First-principles data

Within r²SCAN+rVV10, the band of the Si-O stretch of OH bonded to Si (mixed with the bend of OH bonded to Si; motion of the slab's own bonds; the lower in wavenumber of 2 such; 2 modes per cell) at the reacting site after the step La-O-H* + HfCl4 → La-O-HfCl3* + HCl (earlier: LaCp3 binds at O-H and loses Cp as CpH, then H2O replaces the grafted group's Cp with OH, releasing CpH (twice)) on α-cristobalite SiO2(101) with 4.9 single silanols per nm² (1.6 nm² cell) (remark: such values missed their lab check in r2SCAN+rVV10; the product may have lower forms) is found to have an intensity-weighted mean harmonic frequency of 910 cm-1 and a harmonic wavenumber ν̃ of the deuterated analogue (D instead of H) of 907 cm-1.